Simulation summary

r²SCAN+rVV10 run on antipolar o-ZrO2 (Pbca) with 6.25% Nd cation substitution compensated by 1.56% vacancies on the O sublattice, clamped to the polar phase's (001) plane at -2% biaxial strain, in its own lowest orientation, one quasi-random Zr30Nd2O63 cell finished: effective coordination of Nd atoms = 6.5, d_mean(Nd), bond length = 2.347 Å, effective coordination of Zr atoms = 6.7, d_mean(Zr), bond length = 2.147 Å, effective coordination of O atoms = 3.4, d_mean(O), bond length = 2.151 Å